First-principles data

1. Li3Pt3SnZn (No. 25): PBEsol calculated band gap 0.00 eV
2. Al3LuO6 (No. 148): r²SCAN+D4 calculated band gap 5.37 eV
3. ordered Hf0.5Zr0.5NI (No. 160), 2D form, number of layers: 3: HSEsol calculated band gap 1.43 eV
4. N3SiYZn (No. 9): GW (G0W0 from PBEsol) calculated band gap 3.36 eV